First-principles data

formula	case	theory	remark	log10 of the rate constant of crossing the barrier in s⁻¹ (from the adsorbed state, 100 °C)	log10 of the rate constant of crossing the barrier in s⁻¹ (from the adsorbed state, 200 °C)	log10 of the rate constant of crossing the barrier in s⁻¹ (from the adsorbed state, 300 °C)	log10 of the rate constant of crossing the barrier in s⁻¹ (from the adsorbed state, 400 °C)
(101) face of α-cristobalite (SiO₂) bearing 4.9 single silanols (≡Si–OH) per square nanometre	reaction Mg-O-H* + Ti(OMe)4 → Mg-O-Ti(OMe)3* + MeOH (next cycle's ligand exchange; following O-H* + MgCp2 → O-Mg(C5H5)* + CpH and then O-Mg(C5H5)* + H2O → O-Mg(OH)* + CpH; the grafted Mg is bonded to two O and one OH of the surface), 1.63 nm² surface cell	transition-state theory on HSE06-D3(BJ)//r2SCAN+rVV10	r2SCAN+rVV10 missed its lab check on barriers; the products lie above the transition state; the starting surface has a lower form	2.7	4.8	6.1	7.1